Computed values

We ran LDA on r²SCAN+rVV10 geometries on a free-standing (001) film of 6 cation layers cut from polar orthorhombic (Pca21) ZrO2 (polar axis c, 1×2 cell, with 2 × (OH⁻ added on the positive face and H⁺ added on the negative face), doped with 1 Sr for Zr and 1 O vacancy per 53 Å² cell, dopants in the outermost cation layer at the polarization's negative face) (remark: not checked against measurements; sensitive to the arrangement of H) and found that its change in E_vac(positive polar face) − E_vac(negative polar face) due to doping is -0.75 eV.
We ran PBEsol on r²SCAN+rVV10 geometries on a freestanding HfO2 membrane with (001) faces and 6 cation layers, derived from the polar oIII polymorph (Pca2_1) ([001] polar axis, 1×2 in-plane cell, 2 × (OH⁻ added to the positive side, H⁺ to the negative side), 1 × Hf→Mg substitution and 1 × O vacancy in each 52 Å² cell, dopants at mid-thickness) (remark: not checked against measurements; the doped film is only metastable; sensitive to the arrangement of H; its sign can depend on which middle layer the dopants took) and found that its change in E_vac(positive polar face) − E_vac(negative polar face) due to doping is -0.02 eV.
When a freestanding HfO2 membrane with (001) faces and 6 cation layers, derived from the polar oIII polymorph (Pca2_1) (polar axis c, 1×2 cell, with 2 × (OH⁻ added on the positive face and H⁺ added on the negative face), doped with 1 Al for Hf and 1 F for O per 52 Å² cell, dopants in the outermost cation layer at the polarization's negative face) is calculated with r²SCAN+rVV10 (remark: not checked against measurements; sensitive to the arrangement of H), the change in E_vac(positive polar face) − E_vac(negative polar face) due to doping is -1.07 eV.
When a freestanding HfO2 membrane with (001) faces and 6 cation layers, derived from the polar oIII polymorph (Pca2_1) (polar axis c, 1×2 cell, with 2 × (OH⁻ added on the positive face and H⁺ added on the negative face), doped with 1 Ti for Hf per 52 Å² cell, dopants in the middle layers) is calculated with r²SCAN+rVV10 (remark: not checked against measurements; sensitive to the arrangement of H; its sign can depend on which middle layer the dopants took), the change in E_vac(positive polar face) − E_vac(negative polar face) due to doping is 0.00 eV.
We ran r²SCAN on r²SCAN+rVV10 geometries on a freestanding Hf0.5Zr0.5O2 membrane with (100) faces and 6 cation layers, derived from the polar oIII polymorph (Pca2_1) (polar axis c, Hf and Zr in alternate planes, 1×2 cell, bare, doped with 1 La for Hf and 1 interstitial H per 51 Å² cell, dopants in the middle layers) (remark: not checked against measurements; its sign can depend on which middle layer the dopants took) and found that its doping-induced change in the vacuum-level step (face with the higher undoped vacuum level minus face with the lower) is -0.19 eV.
When a freestanding HfO2 membrane with (001) faces and 6 cation layers, derived from the polar oIII polymorph (Pca2_1) (polar direction c, 1×2 lateral cell, positive face capped with 2 OH⁻ and negative face with 2 H⁺, 1 Ba atoms on the Hf sublattice and 1 vacant O site per 52 Å² cell, dopants confined to the outermost cation layer of the positive-polarity face) is calculated with r²SCAN+rVV10 (remark: not checked against measurements; sensitive to the arrangement of H), the change in E_vac(positive polar face) − E_vac(negative polar face) due to doping is 0.22 eV.
We ran PBEsol on r²SCAN+rVV10 geometries on a freestanding HfO2 membrane with (001) faces and 6 cation layers, derived from the polar oIII polymorph (Pca2_1) ([001] polar axis, 1×2 in-plane cell, 2 × (OH⁻ added to the positive side, H⁺ to the negative side), 2 × Hf→Nd substitution and 1 × O vacancy in each 52 Å² cell, dopants at mid-thickness) (remark: not checked against measurements; the doped film is only metastable; sensitive to the arrangement of H; its sign can depend on which middle layer the dopants took) and found that its change in E_vac(positive polar face) − E_vac(negative polar face) due to doping is -1.40 eV.
When a freestanding Hf0.5Zr0.5O2 membrane with (001) faces and 6 cation layers, derived from the polar oIII polymorph (Pca2_1) (polar axis c, Hf and Zr in alternate planes, 1×2 cell, with 2 × (OH⁻ added on the positive face and H⁺ added on the negative face), doped with 1 Sr for Hf and 1 O vacancy per 53 Å² cell, dopants in the outermost cation layer at the polarization's positive face) is calculated with r²SCAN on r²SCAN+rVV10 geometries (remark: not checked against measurements; includes a lasting rearrangement of the host; sensitive to the arrangement of H), the change in E_vac(positive polar face) − E_vac(negative polar face) due to doping is 0.56 eV.